Computed values

the gas-phase protolysis MoO2(NH2)Cl + NH3 → MoO2(NH2)2 + HCl / transition-state theory with Eckart tunneling on CCSD(T)//ωB97X-D3(BJ) (remark: the same calculation in ωB97M-V missed its lab check on rates; its basis overbinds saddles with such heavy atoms, so the barrier is probably too low) / base-10 logarithm of the limiting high-pressure rate constant k∞ in cm³ molecule⁻¹ s⁻¹ at 100 °C -22.2 / base-10 logarithm of the limiting high-pressure rate constant k∞ in cm³ molecule⁻¹ s⁻¹ at 200 °C -20.3 / base-10 logarithm of the limiting high-pressure rate constant k∞ in cm³ molecule⁻¹ s⁻¹ at 300 °C -19.1 / base-10 logarithm of the limiting high-pressure rate constant k∞ in cm³ molecule⁻¹ s⁻¹ at 400 °C -18.1
TiN(100) (clean surface), surface Ti atom (bonded to 5 N, and to C of the adsorbate; 0.1 Å above the adsorbate-free surface's top heavy atom) beside intact adsorbed HCHO, adsorbed at an areal density of 0.86/nm² / PBEsol ΔSCF on r2SCAN+rVV10 geometries (remark: its lab check passed, but had no case like this) / Ti 2p3/2 core-level shift with respect to the substrate line 0.16 eV
nitrogen on oxygen's site with extra fluorine near the interface of amorphous SiO₂ on amorphous InGaZnO₄, model 2, 6.4 Å deep in a-InGaZnO₄, measured from interface 1 / HISS (remark: one site in one model; includes a wider rearrangement of the stack; an unsure charge correction; a nearby site is lower; a lower state of another sort isn't counted; not checked against measurements) / F binding energy with EF at the valence band edge of a-InGaZnO₄ (free-atom reference, positive = bound) 0.78 eV
(101) face of α-cristobalite SiO₂ carrying 4.9 F per nm² and then 0.6 added HF per nm², recoil ejection of OH from the surface, OH launched as a whole along the outward normal, its O having 1 bond to surface Si and lying 0.61 Å below the outermost atom, 1.63 nm² surface cell, T = 0 K / RPBE on r2SCAN geometries (remark: not checked against measurements) / unrelaxed binding energy of OH (cost of removal as a neutral unit, all atoms fixed) 5.60 eV
In-Ga-Zn oxide (amorphous, 2:3:1 metal atomic ratio), O atom (bonded to 1 In and 2 Ga; 3.58 Å from the defect) at interstitial H (charge -1; as a hydroxyl; nearest metals Ga at 2.4 Å, Ga at 2.5 Å, In at 2.6 Å, Ga at 2.7 Å and In at 2.9 Å) / LAK on r2SCAN geometries (remark: such values missed their lab check; a learned potential made the glass; it may ionize in a larger cell; metals trap two of the electrons, and in HSE06 such forms are almost never as stable as charge +1) / ¹⁷O NMR quadrupolar coupling parameter C_Q 4.12 MHz
bare amorphous HfO₂ plus 15.1 HF/nm², recoil ejection of HfF3 from the surface, one run with HfF₃ recoiling as a unit at an initial 14.88 eV along the outward normal, bound to the surface by 3 Hf–F bonds, its Hf starting 1.54 Å below the uppermost atom, 1.19 nm² supercell at 0 K / r2SCAN molecular dynamics (remark: may be off, as the trajectory didn't conserve energy well; a learned potential made the glass) / ejection angle from the surface normal as the HfF₅ clears the surface 11 degrees / translational kinetic energy of HfF₅ parallel to the surface at the moment of escape 0.21 eV / ro-vibrational KE of HfF₅ upon detachment from the surface 2.18 eV / lattice kinetic energy as the departing HfF₅ clears the slab 0.83 eV / maximum atomic displacement in the slab as the HfF₅ clears the surface 1.81 Å
monoclinic ZrO₂ (P2₁/c), N substituting for O neighboring Nb substituting for Zr, charge +1, spin 1/2, on the O site with 3 Zr at a mean 2.09 Å, about C1 symmetry, nucleus: N with 1 Nb at 2.02 Å and 2 Zr at 2.19 to 2.25 Å, part of the defect and with the most spin / HSE06 (remark: this charge is never the stable one) / ¹⁴N A-tensor eigenvalue of smallest magnitude -17.1 MHz / intermediate-magnitude principal value of the ¹⁴N hyperfine tensor -17.7 MHz / principal ¹⁴N hyperfine coupling constant of largest magnitude 90.9 MHz / core-polarization correction to the ¹⁴N Fermi-contact hyperfine coupling -37.4 MHz
gas-phase conversion of Hf(CH₃O)₄ to Hf(CH₃O)₃(CH₃S) via protonolysis by CH₃SH with release of CH₃OH / ωB97M-V//ωB97X-D3(BJ) / κ_Eckart (highest TS, 100 °C) 1 / κ_Eckart (highest TS, 200 °C) 1 / κ_Eckart (highest TS, 300 °C) 1 / κ_Eckart (highest TS, 400 °C) 1
In-Ga-Zn oxide (amorphous, 2:1:2 metal atomic ratio), O atom (bonded to 1 In, 1 Ga and 1 Zn at 1.80 to 2.20 Å), pristine structure from quench run 7 / HSE06 on r2SCAN geometries (remark: such values missed their lab check; a learned potential made the glass; the sign means little, as η is near 1) / ¹⁷O NMR quadrupolar coupling parameter C_Q 3.82 MHz
reaction Mo(CH2CHCH2)Cp(CO)2* → Mo(CH2CCH2)Cp(CO)2* + H* on Mo(321) precovered with 10.8 H per nm², simulation cell of 1.67 nm² in the surface plane / optB88-vdW//rev-vdW-DF2 (remark: the same calculation in rev-vdW-DF2 missed its lab check on clean surfaces' barriers; the barrier may be too low, as DFT didn't follow the whole path; the clean surface was searched harder than the layer; the top lies below the separated reactants or products) / change in transition-state energy from the clean surface, with both energies relative to the gas 2.26 eV
amorphous In-Zn oxide (In:Zn = 1:2), Zn atom (bonded to 4 O; 3.07 Å from the defect) at an O vacancy with one H 2.5 Å away (charge -1; as H on metal; the missing O was bonded to 1 In and 3 Zn; the metals nearest to the vacant site are In at 1.6 Å, Zn at 1.8 Å, Zn at 1.8 Å, Zn at 2.1 Å and In at 3.4 Å) / LAK on r2SCAN geometries (remark: such values missed their lab check; a learned potential made the glass; it may ionize in a larger cell; metals trap two of the electrons, and in HSE06 such forms are almost never as stable as charge +1) / electric quadrupole interaction constant C_Q(⁶⁷Zn) 15.4 MHz
otherwise clean Ge(001)-2×1 at ε∥ = −3.0%, reaction GeH3* → GeH2* + H* (decomposition of an adsorbed fragment; the group's H moves to a surface Ge atom that is two bonds from its site, and its Ge atom bonds to a surface Ge atom that is two bonds from its site) at the two atoms of one dimer (Ge-GeH3 and Ge-H), 2.41 nm² slab cell / HSE06-D3(BJ)//r2SCAN+rVV10 (remark: not checked against measurements; a state with two lone dangling bonds may have a lower, spin-polarized form) / reaction energy 0.01 eV